DFT-HSE06 run on MnFe3Ni2 (space group P4mm) finished: magnetization M = 2.5 μB per atom
DFT-r2SCAN run on Pb3Zr5P (space group No. 193) finished: density of states within about 0.4 eV of the Fermi energy = 0.518 states/eV per atom
PET-MAD-S 1.6 (machine-learned potential) run on L10 IrNb, substitutional Ca impurity at the Nb site, 1 in 16 finished: substitutional energy = 1.5 eV
DFT-r2SCAN run on (100) Zn2Rh2Y surface (space group No. 127), 10.8 Å film finished: calculated E_g = 0.0 eV
SG4 run on TlAuBr4 (space group No. 12), atomically thin sheet, 2 layers finished: EA = 5.5 eV
DFT-HSE06 run on θ-CuAl2 (space group No. 140) finished: density of states within about 0.4 eV of the Fermi energy = 0.288 states/eV per atom
DFT-HSE06 run on ordered ZnS0.25Te0.75 (space group No. 160) finished: calculated largest energy gap near the Fermi level = 1.431 eV, calculated gap between the highest occupied and lowest unoccupied levels = 1.431 eV
DFT-PBEsol run on Zr2Hf3CN4 (space group No. 107) finished: c33 = 583.5 GPa, c44 = 138.4 GPa, polycrystalline Poisson's ratio ν (Hill average) = 0.237, longitudinal wave velocity of the polycrystalline aggregate = 6.710 km/s, shear sound speed (polycrystalline) = 3.937 km/s, θ_D from the mean sound velocity = 571.6 K
DFT-PBEsol run on RhCo (space group I41/amd), (110) surface, 6.4 Å film finished: magnetization M = 1.1 μB per atom
DFT-r2SCAN run on Ti6MoCo5 (space group Immm), (001) surface, 18.8 Å film (remark: doubtful) finished: calculated E_g = 0.0 eV
DFT-HSE06 run on (010) AlGa2Mn3 surface (space group No. 65), 11.4 Å film finished: density of states within about 0.2 eV of the Fermi energy = 0.299 states/eV per atom, spin polarisation of the electronic states near the Fermi level = -16.42 %, highest spin magnetic moment among all atomic sites = 4.208 μB
DFT (LDA) run on SnZnCs2Te4 (space group No. 121) finished: CBM effective mass = 0.33 m_0
r²SCAN+rVV10 run on MnCa2Br6 (space group No. 12), atomically thin sheet, 2 layers finished: cleaving energy = 0.2 J m⁻²
DFT-r2SCAN run on Zr3IrN (space group Cmcm), Sn substituting for Zr (15-fold site), 1 in 18 finished: cell length a = 3.386 angstrom, unit-cell parameter b = 11.52 angstrom, c-axis lattice parameter = 8.718 angstrom, average distance from the dopant site to its 2 nearest neighbors = 2.725 angstrom, change in average atomic volume = 0.271 %
SevenNet-l3i5 (machine-learned potential) run on TiZr2Hf3N6 (space group No. 164), substitutional C impurity at the N site (site 2 of 3), 1 in 24 finished: substitutional energy = 1.4 eV
DFT-PBEsol run on Mn3Al9Si (space group P63/mmc), Mg substituting for Mn, 1 in 6 (remark: doubtful: the moment doesn't fit the electron count, so bands are partly filled on this k-mesh) finished: total spin moment per cell = 2.706 μB, highest spin magnetic moment among all atomic sites = 0.805 μB
DFT-r2SCAN run on TiWCN (space group P3), V substituting for Ti (site 3 of 3), 1 in 9 finished: cell length a = 5.128 angstrom, c-axis lattice parameter = 5.657 angstrom, average distance from the dopant site to its 6 nearest neighbors = 2.093 angstrom, change in average atomic volume = -0.691 %
DFT-r2SCAN run on Pd3Al (space group I4/mcm) finished: density of states within about 0.4 eV of the Fermi energy = 0.519 states/eV per atom
DFT-HSE06 run on LaMgSi2 (space group No. 141) (remark: doubtful: it includes the strain energy of another functional's geometry) finished: E_form = -0.6 eV atom⁻¹
PET-MAD-S 1.6 (machine-learned potential) run on Sn2PbTe3 (space group No. 71) finished: mean atomic volume = 33 Å3/atom
DFT (LDA) run on PtNiNa4Se4 (space group No. 8) finished: mean atomic volume = 20 Å3/atom
DFT-r2SCAN run on TlI3 (thallium triiodide) (space group No. 62), (001) surface plane, 9.6 Å film finished: ionization energy = 6.4 eV
TASK run on La2SiO5 (space group P21/c), Br substituting for O (site 4 of 5), 1 in 40 finished: total spin moment per cell = 1 μB, highest spin magnetic moment among all atomic sites = 0.303 μB
DFT-PBEsol run on (100) WNb2Si2 surface (space group No. 127), 9.8 Å film finished: workfunction = 4.4 eV